## YOI/PtTe2 heterobilayer
r2SCAN+rVV10 with HSE06 band edges results
remark: this method failed a lab check: barrier for holes
valence-band edge of the bottom layer above that of the top layer: 2.37 eV

## LaOS (110) [Cmce] covered by La2O2S (0001) [P-3m1]
r2SCAN+rVV10 results
work of separation: 0.814 J m-2
d_min (film–substrate): 2.34 Å
interface dipole Δ: 0.522 eV

## interface between Ta (110) and fluorite-type CaF2 (111)
r2SCAN+rVV10 with HSE06 band edges results
E_c − E_F at the interface: 3.18 eV

## ZnH4C4O4 (C2/c)
a fit to the RPA's screening (on r2SCAN's bands) results
inverse range of the dielectric screening: 1.39 Å⁻¹

## Er2MgSi2(221) (P4/mbm)
DFT (r2SCAN) results
E_surf: 1.5 J m-2

## SrCl2 (110) [Fm-3m] covered by SrBiO3 (10-1) [P2_1/c]
r2SCAN+rVV10 results
work of separation: 0.729 J m-2
d_min (film–substrate): 2.39 Å
interface dipole Δ: 0.0703 eV

## LaAlO3 (100) [Pm-3m] on top of MgTe (11-20) [P6_3mc]
r2SCAN+rVV10 with HSE06 band edges results
valence-band edge of the film above that of the substrate: -0.636 eV
conduction-band edge of the film above that of the substrate: 1.12 eV

## RbH (100) [Fm-3m] covered by Pt (100) [Fm-3m]
r2SCAN+rVV10 results
remark: this method failed a lab check: work of separation
work of separation: 1.78 J m-2

## Cu (111) [Fm-3m] on Cu2SnS3 (010) [Cc]
r2SCAN+rVV10 with HSE06 band edges results
remark: this method failed a lab check: a barrier's change between two metals on one substrate
E_c − E_F at the interface: -0.0902 eV
E_F − E_v at the interface: 0.693 eV

## I-42m Cu2CdSnS4(001) on Pm-3m SrTiO3(100)
r2SCAN+rVV10 results
work of separation: 0.873 J m-2
d_min (film–substrate): 1.94 Å
interface dipole Δ: -0.134 eV

## Pnnm CuSe2(101) on P-4m2 InGaAs2(100) [zincblende (110)], fit 2
r2SCAN+rVV10 results
d_min (film–substrate): 2.46 Å
interface dipole Δ: 0.556 eV

## AlN (11-20) [P6_3mc] covered by Cu3VSe4 (110) [P-43m]
r2SCAN+rVV10 results
work of separation: 0.942 J m-2
d_min (film–substrate): 1.91 Å
interface dipole Δ: -0.303 eV